face-centered cubic ruthenium by EAM (force field) -> energy with respect to the hexagonal close-packed structure 152.2 meV atom⁻¹
dhcp silver, P63/mmc symmetry prior to optimization by PBE (remark: doubtful: it includes the strain energy of another functional's geometry) -> energy with respect to the hexagonal close-packed structure -2.19 meV atom⁻¹
bcc titanium by SevenNet-l3i5 (machine-learned potential) -> energy with respect to the hexagonal close-packed structure 33.60 meV atom⁻¹